DFT results

Task: estimate the mBEEF result for MgZn5S2Se2Te2 (space group C2) (remark: doubtful: it includes the strain energy of another functional's geometry).
Answer: enthalpy of mixing ΔH_mix from the Imm2 end members Mg3SSeTe and Zn3SSeTe -11.49 meV per atom

Q: What does optB88-vdW give for Mg2ZnSSeTe (space group C2) (remark: doubtful: it includes the strain energy of another functional's geometry)?
A: The enthalpy of mixing ΔH_mix from the Imm2 end members Mg3SSeTe and Zn3SSeTe is -4.960 meV per atom.